Computed values

Calculations on Sc on Si's site next to a vacancy of Si in 4H-SiC (P63mc) (on the quasi-cubic site of Si and the quasi-cubic site of Si, net spin 1 μB at charge 0 and 2 μB at charge -1) with HSE06 (remark: the same atoms are lower as another defect; the spin is unsure; may be a broken-symmetry spin state; such barriers missed their lab check, and real ones can be far lower) yield a nonradiative electron capture barrier in the Marcus approximation, charge state 0 before capture of 1.53 eV and a Marcus activation energy for hole capture by the defect in charge state -1 of 0.36 eV.

Calculations on an O atom (neighbours In at 2.15 Å (which has 6 O), In at 2.18 Å (6 O), In at 2.22 Å (6 O), In at 2.28 Å (5 O)) in a-In–Ga–Zn–O with cation ratio In:Ga:Zn = 2:1:3 (defect-free, quenched sample 3, 1 eV broadening, energy scale calibrated to ZnO's measured peak) with r2SCAN with a full core hole (remark: such values missed their lab check; a learned potential made the glass) yield an O K-edge absorption threshold (taken at a cross-section of 0.25 Mb) of 531.66 eV, an O K-edge absorption centroid position in the 528–548 eV window of 538.38 eV, a position of the 1st of 5 absorption peaks at the O K edge of 533.1 eV, an energy of the 2nd of 5 peaks in the O K-edge XANES of 535.3 eV, an energy of the 3rd of 5 peaks in the O K-edge XAS spectrum of 538.0 eV and a photon energy of the 4th of 5 absorption maxima at the oxygen K edge of 540.1 eV.

With rev-vdW-DF2//r2SCAN+rVV10, we obtain for the etch step *Hf + *OH + HF(g) + H2O(g) → *Hf-F + H2O(g) + H2O(g) (HF turning OH into H2O, with H2O as the proton's relay) on aminated monoclinic HfO$_{2}$(001) with bridging NH$_{2}$ at 3.8 per nm² and bridging OH at 3.8 per nm² (1.06 nm² cell) (remark: not checked against measurements; a barrierless path may exist; other bonds change too; the path doesn't form the gaseous product; the surface is metastable, as it has a lower form) a reverse barrier from the adsorbed products of 0.73 eV.

Calculations on Hf replacing Ge paired with Hf replacing Ge in alpha-quartz germania (P3$_{1}$21, #152) (charge +1, spin 1/2, about C1 symmetry) with r2SCAN on HSE06 geometries (remark: a lower, rearranged state exists) yield a spin population summed over all Ge atoms of 0.00 electrons, a spin population summed over all Hf atoms of -0.03 electrons and a spin population summed over all O atoms of 1.03 electrons.

With HSE06 on r2SCAN+rVV10 geometries, we obtain for a parallel bilayer of CdI2-type ZnBr2 on GaSe in AbbA BcA stacking (sites lettered from the bottom, anions in capitals, strained to a common lattice) (remark: not checked against measurements) an E$_{VBM}$ − E$_{vac}$ (top-side vacuum, k at 0.21 of Γ→K) of -6.236 eV, a contribution of layer 1 from the bottom to the valence band maximum of 96 %, a contribution of layer 2 from the bottom to the valence band maximum of 4 %, an E$_{C}$(M) − E$_{vac}$,top of -3.318 eV, a proportion of the conduction-band-edge state localised in layer 1 from the bottom of 69 % and a proportion of the conduction-band-edge state localised in layer 2 from the bottom of 31 %.

With ωB97M-V with measured sublimation enthalpies and rev-vdW-DF2's formation energy of the solid, we obtain for the reaction 2 Ni(EtCp)2(g) + 3/2 [AlCl3]2(g) + 5/2 H2(g) → Ni2Al3(s) + 4 cyclo[C(CHCH3)CHCHCHCH](g) + 9 HCl(g) (remark: this method missed its lab check) a change in enthalpy on reaction, ΔH, at 298 K of 11.50 eV.

Calculations on gaseous MoO2(NH2) (name: amidodioxomolybdenum) with binary-encounter-Bethe (BEB) theory on G0W0 levels//ωB97X-D3(BJ) (remark: not checked against measurements) yield a total electron-impact ionization cross section at 70 eV of 10.5 Å², a total electron-impact ionization cross section at 100 eV of 10.6 Å², a total electron-impact ionization cross section at 200 eV of 8.86 Å², a total electron-impact ionization cross section at 500 eV of 5.44 Å² and a total electron-impact ionization cross section at 1000 eV of 3.36 Å².

Calculations on the cleavage of the Si-N bond in Si(NHSiH$_{3}$)$_{2}$(OH)-NHSiH$_{3}$ (Si3N4 cluster model) by aqueous F⁻ in the presence of NH$_{4}$⁺ (3 further explicit waters, etchant at 1 mol/L, its parts already together, associative path) with ωB97M-V/C-PCM//B3LYP-D4 (remark: this method missed its lab check; the change with temperature is unreliable; ωB97M-V's Si-N barriers are far below those from measured etch rates) yield a log10 of the per-bond transition state theory rate in s⁻¹ at 80 °C with 1 M preformed etchant complex of 3.8.

With r2SCAN + defect scattering theory, we obtain for a single additional Al atom in CuAl$_{2}$ (copper dialuminide) (I4/mcm, #140) (having taken the site of one Cu, which it pushed off) (remark: not checked against measurements; less reliable, as a host atom has left its site) an average residual resistivity per at.% over crystal directions, dilute limit of 5.47 μΩ cm per at.%, a Δρ$_{0}$,a/c in the dilute limit of 5.99 μΩ cm per at.% and a specific residual resistivity along the c axis (dilute limit) of 4.43 μΩ cm per at.%.

With HISS, we obtain for a near-interface interstitial H atom in the SiO$_{2}$-on-GaN(1$\bar{1}$00) stack (0.1 Å into the amorphous SiO2 from interface 1, bonded to 1 O at charge +1, bonded to 1 Si at charge -1, Fermi level at the VBM of GaN, against H2 molecules) (remark: one site in one model; not checked against measurements) a formation energy for a defect charge of -1 of 3.43 eV.

With HSE06, we obtain for La_Ti in the TiN(001)/m-HfO$_{2}$(010)/TiN(001) stack with 7.5 excess O per nm² (in the electrode's outer plane at interface 1, at a site bonded to 5 N + 1 O, 9.4×10¹³ per cm²) (remark: one site in one model; a hybrid's energy for a metal is a doubtful reference; not checked against measurements) a ΔE$_{form}$ (Fermi level of the electrode, dhcp La and hcp Ti reference phases) of 0.13 eV.

Calculations on the wet chemical oxidation of the Si-Si bond in silicon (cluster model Si(SiH$_{3}$)(OH)$_{2}$-SiH$_{3}$) by aqueous HO$_{2}$⁻ (4 further explicit waters, etchant at 1 mol/L, multistep oxidation) with LC-ωPBE-D3(BJ)/SMD//B3LYP-D4 (remark: this method missed its lab check; the change with temperature is unreliable) yield a log10 of the Eyring rate constant per bond (s⁻¹) at 80 °C and 1 M etchant of 4.5.